DFT results

We ran MACE-MPA-0 (machine-learned potential) on hexagonal C1 Na4 S1 Sr1 (space group P-6m2, #187) (remark: doubtful: it relaxed to a cell whose proportions differ from the given one's by over 8%; without LO-TO splitting) and found that its highest-frequency Γ mode without LO–TO splitting is 260 cm⁻¹.
We ran DFT-PBEsol on tetragonal MnCo4Fe4 intermetallic (space group I4/mmm, #139) (remark: doubtful; without LO-TO splitting) and found that its highest-frequency Γ mode without LO–TO splitting is 292 cm⁻¹.
When hexagonal SnMg2F6 (tin magnesium fluoride) (space group P-62m, #189) (+0.5% [0001] uniaxial strain) is calculated with DFT-PBEsol (remark: without LO-TO splitting), the highest-frequency Γ mode without LO–TO splitting is 454 cm⁻¹.
We ran PET-OMAD-S (machine-learned potential) on rhombohedral C2 N2 Ta1 Ti3 (space group R-3m, #166) (remark: without LO-TO splitting) and found that its highest-frequency Γ mode without LO–TO splitting is 710 cm⁻¹.
When orthorhombic Cr2Fe3Sn3 intermetallic (space group Pmmm, #47) is calculated with SevenNet-0 (machine-learned potential) (remark: without LO-TO splitting), the highest-frequency Γ mode without LO–TO splitting is 223 cm⁻¹.
We ran PET-OMAD-S (machine-learned potential) on tetragonal Zr2VSi2 (zirconium vanadium silicide) (space group P4/mbm, #127) (remark: without LO-TO splitting) and found that its highest-frequency Γ mode without LO–TO splitting is 430 cm⁻¹.
When rhombohedral KRuF6 (potassium ruthenium fluoride) (space group R-3, #148) is calculated with PET-OMat-S (machine-learned potential) (remark: without LO-TO splitting), the highest-frequency Γ mode without LO–TO splitting is 621 cm⁻¹.
When tetragonal Mn5Al3 intermetallic (space group I4/mcm, #140) is calculated with MACE-MPA-0 (machine-learned potential) (remark: without LO-TO splitting), the highest-frequency Γ mode without LO–TO splitting is 330 cm⁻¹.
When cubic Co7Ag intermetallic (space group Fm-3m, #225) is calculated with DFT-PBEsol (remark: without LO-TO splitting), the highest-frequency Γ mode without LO–TO splitting is 309 cm⁻¹.
When tetragonal Na2ScH5 (sodium scandium hydride) (space group P4/mmm, #123) is calculated with DFT-PBEsol (remark: without LO-TO splitting), the highest-frequency Γ mode without LO–TO splitting is 1945 cm⁻¹.
When tetragonal Fe2AlSi (iron aluminum silicide) (space group P4/mmm, #123) is calculated with DFT-PBEsol (remark: without LO-TO splitting), the highest-frequency Γ mode without LO–TO splitting is 385 cm⁻¹.
We ran DFT (r2SCAN) on PbHgSe2 (space group I-42d) (remark: without LO-TO splitting) and found that its highest-frequency Γ mode without LO–TO splitting is 161 cm⁻¹.